α-cristobalite SiO2(101) with 4.9 single silanols per nm², reaction O-SiPh(OMe)2* + H2O + H2O → O-SiPh(OH)(OMe)* + MeOH + H2O (co-reactant's ligand exchange; following O-H* + SiPh(OMe)3 → O-SiPh(OMe)2* + MeOH; the grafted Si is bonded to one O of the surface), 1.63 nm² cell / HSE06-D3(BJ)//r2SCAN+rVV10 (remark: not checked against measurements) / coadsorption energy of the two molecules prior to reaction (negative when bound) -1.32 eV / energy of the separated products relative to the separated reactants 0.03 eV / reaction energy for the lowest-energy site found, between separated reactants and separated products -0.04 eV / E(adsorbed products) − E(separated reactants), before desorption -0.97 eV / total E_des of the two product gases 0.99 eV
gaseous CoH(CO)2, name: dicarbonylhydridocobalt / binary-encounter-Bethe (BEB) theory on Hartree-Fock orbitals with an ωB97M-V threshold (remark: not checked against measurements; its ionization threshold is unsure; Hartree-Fock's electronic state may differ from DFT's) / peak electron-impact TICS 8.18 Å² / incident electron energy at maximum ionization cross section 99 eV
CF2 adsorption on Si(100)-2×1 with a single H on each atom of every dimer, coverage 0.85 per nm², intact / CCSD(T)-corrected RPA+rSE//r2SCAN+rVV10 (remark: not checked against measurements; at best metastable, as a reacted form is lower in r2SCAN+rVV10) / electronic adsorption energy ΔE_ads, exothermic negative -0.15 eV
the gas-phase dissociative ionization e⁻ + TaF3Cl → TaF3⁺ + Cl + 2 e⁻ / PBE0-D3(BJ)//ωB97X-D3(BJ) (remark: not checked against measurements) / thermodynamic threshold energy at 0 K 12.34 eV
an N vacancy in a stack of monoclinic HfO2(010) between TiN(001) electrodes, 4.2 Å inside the electrode from interface 1, at a site bonded to 6 Ti, 9.4×10¹³ per cm² / LAK (remark: one site in one model; only its sign was checked against measurements) / change in the barrier to electrons at the gate electrode (positive when the effective work function goes up) 0.01 eV
amorphous HfO2 with 6.7×10¹⁴ OH/cm², inhibitor layer of butanoic acid (bound by nPrCOOH + OH* → C4H7O2* + H2O), 1.19 nm² cell / HSE06-D3(BJ)//r2SCAN+rVV10 (remark: r2SCAN+rVV10 missed its lab check on layers' densities and losses; one patch of a glass that a learned potential made) / stepwise reaction energy per added molecule for a coverage increase from 0 to 0.8 molecules/nm² -0.71 eV / stepwise reaction energy per added molecule for a coverage increase from 0.8 to 1.7 molecules/nm² -0.69 eV / stepwise reaction energy per added molecule for a coverage increase from 1.7 to 2.5 molecules/nm² -1.04 eV / stepwise reaction energy per added molecule for a coverage increase from 2.5 to 3.3 molecules/nm² -1.14 eV / stepwise reaction energy per added molecule for a coverage increase from 3.3 to 4.2 molecules/nm² -0.36 eV / stepwise reaction energy per added molecule for a coverage increase from 4.2 to 5 molecules/nm² -0.22 eV
gas-phase reaction Sc(dmamp)3 → Sc(dmamp)2 + dmamp, dmamp: 1-dimethylamino-2-methyl-2-propoxo / PBE0-D3(BJ) / d(Sc-O) to the leaving ligand in the reactant 1.961 Å / d(Sc-N) to the leaving ligand in the reactant 2.625 Å / total Wiberg-Mayer bond index to the leaving ligand 0.88 / Bader charge of the leaving ligand in the reactant -0.71 e / ΔE_elec for dissociation into unrelaxed fragments 574 kJ/mol
Langmuir–Hinshelwood step NH3* + O* → NH2* + OH* on the (111) surface of Rh precovered with 9.9 O per nm², 1.01 nm² cell / harmonic transition-state theory on RPBE//rev-vdW-DF2 (remark: the layer rearranges into a higher form than its reference, and a lower one may exist; the search may have missed a lower arrangement of the layer) / log10 of the site-normalized forward rate constant in s⁻¹ at unit coverages, 200 °C -0.5 / log10 of the site-normalized forward rate constant in s⁻¹ at unit coverages, 300 °C 1.9 / log10 of the site-normalized forward rate constant in s⁻¹ at unit coverages, 400 °C 3.6 / log10 of the reverse rate constant in s⁻¹ at 300 °C, per site at unit coverages 8.5
atomic Cl adsorbed on Co/Si-terminated CoSi(100) precovered with 16.6 Si per nm², 1.56 nm² cell / optB88-vdW//rev-vdW-DF2 (remark: the same calculation in rev-vdW-DF2 missed its lab check on clean surfaces; the surface itself rearranges; the layer rearranges into a lower form than its reference) / adsorbate binding energy (negative = attractive) -4.65 eV
reaction cyclo[CH(SiCl)CHCHCHCH]* → cyclo[CH(Si)CHCHCHCH]* + Cl* on Si-terminated C49-TiSi2(021) (axes a < c < b) / optB88-vdW//rev-vdW-DF2 (remark: the same calculation in rev-vdW-DF2 missed its lab check) / ETS − EIS, with the adsorbed reactant as initial state 0.65 eV
the reaction MoNCl4* → MoCl4* + N* on Mo/N-terminated β-Mo2N(001) / harmonic transition-state theory on optB88-vdW//rev-vdW-DF2 (remark: the same calculation in rev-vdW-DF2 missed its lab check on barriers; the program warned about an electronic state; a much lower path may exist) / log10 kf(200 °C) in s⁻¹ -2.4 / log10 kf(300 °C) in s⁻¹ 0.2 / log10 kf(400 °C) in s⁻¹ 2.0 / log10 of the reverse rate constant in s⁻¹ at 300 °C, per site at unit coverages -8.3
tetragonal (P42/nmc) Hf0.5Zr0.5O2:Mg with Mg at a cation-site fraction of 3.12% and compensating V_O at an O-site fraction of 1.56%, clamped to the polar phase's (111) plane at -1% biaxial strain, in its own lowest orientation, one quasi-random Zr16Hf15MgO63 cell / DFT (LDA) (remark: not checked against measurements; the tetragonal cell is distorted, and is tetragonal only on average) / mean optical dielectric constant 5.29